Calculated properties

Cd3In (Pm-3m), +2.4% biaxial strain in the (001) plane, other dimensions held by r2SCAN → mean distance to the nearest neighbour 3.215 Å, shortest distance from Cd to its first shell of neighbours 3.215 Å, longest distance from Cd to its first shell of neighbours 3.253 Å
Cu₃FeC₆N₆ (P-31m), same cell size and shape as FeAg₃C₆N₆ by PBEsol → mean distance to the nearest neighbour 1.358 Å, mean distance from the Cu site to its 2 nearest neighbours 1.857 Å
PdIr₃Mn (Imm2), same cell size and shape as MnCo₃Pd by PBEsol → mean distance to the nearest neighbour 2.464 Å, mean distance from the Ir site to its 12 nearest neighbours 2.517 Å
NiTmGe (P6₃/mmc), same cell size and shape as TmAuGe by PBEsol → mean distance to the nearest neighbour 2.738 Å, mean distance from the Ni site to its 3 nearest neighbours 2.548 Å
SnGe4Se3Te2 (I4mm), +2% biaxial strain in the (110) plane, other dimensions held by r2SCAN → mean distance to the nearest neighbour 2.681 Å, shortest distance from Ge to its first shell of neighbours 2.539 Å, longest distance from Ge to its first shell of neighbours 3.493 Å
Zn₄K₂Cs₂Sb₃P (Cm), +2.4% [001] uniaxial strain, lateral dimensions fixed by HSE06 → mean distance to the nearest neighbour 2.958 Å, shortest distance from Cs to its first shell of neighbours 3.863 Å, longest distance from Cs to its first shell of neighbours 4.602 Å
VKCsF₂Br₄ (I-4m2), same cell size and shape as CsRbVF₂Br₄ by HSE06 → mean distance to the nearest neighbour 2.530 Å, mean distance from the K site to its 12 nearest neighbours 3.778 Å
LuF3 (Pmmn), on the lattice of LaF3 by PBEsol → mean distance to the nearest neighbour 2.276 Å, mean distance from the Lu site to its 10 nearest neighbours 2.486 Å
HgCo₄Sc₃ (R-3m), same cell size and shape as Sc₃Co₄Zn by r2SCAN → mean distance to the nearest neighbour 2.567 Å, mean distance from the Hg site to its 14 nearest neighbours 2.798 Å
Mg4Co8Al3Si (Pm-3m), on the lattice of Mg4Rh8Al3Si by r2SCAN → mean distance to the nearest neighbour 2.564 Å, mean distance from the Co site to its 14 nearest neighbours 2.778 Å
Hf2Ti2PdCu (Cmmm), -3.6% biaxial strain in the (001) plane, other dimensions held by r2SCAN → mean distance to the nearest neighbour 2.710 Å, shortest distance from Cu to its first shell of neighbours 2.697 Å, longest distance from Cu to its first shell of neighbours 3.000 Å
MnFe2Co2 (Fmm2), +1.12% shear strain between [010] and [001] by PBEsol → mean distance to the nearest neighbour 2.414 Å, shortest distance from Mn to its first shell of neighbours 2.416 Å, longest distance from Mn to its first shell of neighbours 2.421 Å
CoFe₂ (P-3m1), +2.4% equibiaxial strain in (0001), other strain components zero by PBEsol → mean distance to the nearest neighbour 2.435 Å, shortest distance from Co to its first shell of neighbours 2.435 Å, longest distance from Co to its first shell of neighbours 2.470 Å
Hg₃MgSe₃Te (P3m1), +3% equibiaxial strain in (11-20), other strain components zero by r2SCAN → mean distance to the nearest neighbour 2.719 Å, shortest distance from Te to its first shell of neighbours 2.832 Å, longest distance from Te to its first shell of neighbours 2.912 Å
Mn₂MgGeO₆ (R3), same cell size and shape as MgMn₂SnO₆ by r2SCAN → mean distance to the nearest neighbour 1.974 Å, mean distance from the Ge site to its 6 nearest neighbours 1.944 Å
Ni₃Co₂ (Immm), same cell size and shape as Rh₂Ni₃ by PBEsol → mean distance to the nearest neighbour 2.521 Å, mean distance from the Co site to its 12 nearest neighbours 2.547 Å